Li2PdH2 (lithium palladium hydride) (I4/mmm)
functional: r2SCAN
magnetic moment: 0.00 μB per atom

Cu2Se (P-1)
functional: r2SCAN
magnetic moment: 0.00 μB per atom

Ti10SiSb5 (I422)
functional: r2SCAN
remark: the magnetic order is undecided
magnetic moment: 0.04 μB per atom

BaYCuSe3 (Cmcm)
functional: r2SCAN
magnetic moment: 0.00 μB per atom

Zr2Ta2In2C3 (zirconium tantalum indium carbide) (P-3m1)
functional: r2SCAN
magnetic moment: 0.00 μB per atom

Nb4ZnIn2C2 (niobium zinc indium carbide) (R3m)
functional: r2SCAN
magnetic moment: 0.00 μB per atom

Li3Hf9N11 (lithium hafnium nitride) (P63mc)
functional: r2SCAN
magnetic moment: 0.00 μB per atom

Cd2TeSe (P-4m2)
functional: r²SCAN+rVV10
magnetic moment: 0.00 μB per atom